DFT results

* the reaction CH2CH* → C2H2* + H* on Ru(10-11): rev-vdW-DF2 C-H distance in the transition state (breaking bond) 1.52 Å, magnitude of the transition state's imaginary frequency (rigid slab) 756 cm-1, net Bader charge on the adsorbate in the transition state -0.55 e, zero-point correction to the forward barrier -0.12 eV
* elementary step CH3CCCCH* + O* → CH2CCCCH* + OH* on Mo(110): rev-vdW-DF2 C-H distance in the transition state (breaking bond) 1.50 Å, H-O distance in the transition state (forming bond) 1.17 Å, magnitude of the transition state's imaginary frequency (rigid slab) 1110 cm-1, net Bader charge on the adsorbate in the transition state -2.69 e, zero-point correction to the forward barrier -0.15 eV
* reaction Me-amd* + O* → CH3NC(CH3)NCH2* + OH* on Rh(111), Me-amd: N,N'-dimethylacetamidinate: rev-vdW-DF2 C-H distance in the transition state (breaking bond) 1.38 Å, H-O distance in the transition state (forming bond) 1.41 Å, magnitude of the transition state's imaginary frequency (rigid slab) 1422 cm-1, net Bader charge on the adsorbate in the transition state -0.90 e, zero-point correction to the forward barrier -0.16 eV
* reaction Ir(acac)3* → Ir(CH3C(O)CC(CH3)O)(acac)2* + H* on Ir(111) precovered with 5.0 O per nm², 1.61 nm² cell, acac: acetylacetonate: rev-vdW-DF2 C-H distance in the transition state (breaking bond) 1.54 Å, magnitude of the transition state's imaginary frequency (rigid slab) 821 cm-1, net Bader charge on the adsorbate in the transition state -0.33 e, zero-point correction to the forward barrier -0.18 eV
* the reaction CH3N(CH2)NH2* → CH2N(CH2)NH2* + H* on Cu(111): rev-vdW-DF2 C-H distance in the transition state (breaking bond) 1.79 Å, magnitude of the transition state's imaginary frequency (rigid slab) 681 cm-1, net Bader charge on the adsorbate in the transition state -0.04 e, zero-point correction to the forward barrier -0.22 eV
* the reaction CH2CCH2* → CH2CCH* + H* on Al-terminated RuAl(100): rev-vdW-DF2 C-H distance in the transition state (breaking bond) 1.74 Å, magnitude of the transition state's imaginary frequency (rigid slab) 857 cm-1, net Bader charge on the adsorbate in the transition state -2.42 e, zero-point correction to the forward barrier -0.15 eV